Computed values

HfNbO4 (space group P-4m2, No. 115)
functional: GGA-PBEsol
remark: without LO-TO splitting
top zone-centre optical mode: 657 cm^-1

Nb3N2 (space group R-3m), +2% biaxial strain in the (0001) plane
functional: PET-MAD-S 1.6 (machine-learned potential)
energy relative to the unstrained structure: 6.879 meV atom⁻¹
average in-plane normal stress (+ tensile, − compressive): 4.551 GPa

SrCr2As2 (space group I4/mmm, No. 139)
functional: PET-OMat-S (machine-learned potential)
remark: doubtful: it relaxed to a cell whose proportions differ from the given one's by over 8%
volume: 20.4 A^3/atom

ordered Ba0.5Ca0.5SnO3 (space group Fm-3m, No. 225)
functional: GGA-PBEsol
electron effective mass: 0.18 m_e